Simulation summary

transition-state theory on r2SCAN+rVV10 gives Ir/Ir(111), single adatom at an A-type step with alternating Ir and In edge atoms (remark: this method missed its lab check on barriers; the adatom is metastable, as it's lower once it enters or rearranges the surface; the added element's arrangement is assumed; the prefactor is assumed, and may be tenfold off) a step-down rate per path via exchange with a step-edge atom at 25 °C of 4.2e+10 s⁻¹ and a step-down rate per path via exchange with a step-edge atom at 100 °C of 9.5e+10 s⁻¹.